Calculated properties

r2SCAN run on amorphous oxide of Ga and Zn in the atomic ratio 1:2, Zn atom (bonded to 4 O; 3.13 Å from the defect) at interstitial H (charge -1; as H on metal; nearest metals Zn at 1.7 Å, Ga at 1.7 Å, Zn at 2.7 Å, Zn at 3.0 Å and Zn at 3.1 Å) (remark: such values missed their lab check; a learned potential made the glass; usually not the lowest form at this charge) finished: ⁶⁷Zn NMR quadrupolar coupling parameter C_Q = -13.9 MHz, quadrupolar asymmetry = 0.75
r2SCAN run on amorphous-phase InGaZnO4, O atom (bonded to 1 In and 2 Ga; 3.14 Å from the defect) at an O vacancy holding one H (charge -1; as H on metal; the missing O was bonded to 1 In, 2 Ga and 1 Zn; nearest metals Zn at 1.9 Å, Ga at 1.9 Å, In at 2.5 Å, Ga at 2.9 Å and Ga at 3.1 Å) (remark: not checked against measurements; a learned potential made the glass; it may ionize in a larger cell; metals trap two of the electrons, and in HSE06 such forms are almost never as stable as charge +1; includes a lasting rearrangement of the glass; without the cell's charged background, about 0.2 eV higher per unit of positive charge; with the core hole its sign may differ) finished: O 1s XPS binding energy shift (initial-state approximation) referenced to the mean of all O sites in the defect-free film = 0.01 eV, initial-state oxygen 1s core-electron binding energy minus that of the same atom without the defect = -0.22 eV